Calculated properties

formula, symmetry, case, method, remark, Fermi-contact hyperfine coupling a for silicon-29 [MHz], ²⁹Si dipolar hyperfine coupling T (A∥ = a_iso + 2T) [MHz]
4H-silicon carbide, -, "Al–C defect pair (Al(Si)–C(i)), 4H polytype, charge 0, spin 1/2, on the quasi-cubic site of Si, about Cs symmetry, nucleus: Si with 4 C at 1.80 to 1.86 Å, 1.8 Å from the atom with the most spin, mean of 2 alike", DD-PBE0 on HSE06 geometries, the isotropic part lacks core polarization, -86.3, -11.5
diamond cubic Si, Fd-3m, "Ge on Si's site next to Zn on Si's site, charge +1, spin 3/2, about C3v symmetry, nucleus: Si with 3 Si at 2.34 Å and 1 Zn at 2.44 Å, 2.44 Å from the atom with the most spin, mean of 3 alike", PBEsol on HSE06 geometries, the ground state is unsure; probably depends on the cell's size; sensitive to the k-mesh; the isotropic part lacks core polarization, -14.1, -6.28